Computed values

Cu in Fm-3m, Cl-P pair (Cl on Cu's site and P on Cu's site), 108-site supercell, 3.09 Å apart, on lattice sites 2.53 Å apart, sharing no host neighbours / r2SCAN / shortest P-Cu distance 2.34 Å / displacement of P off the lattice site 0.22 Å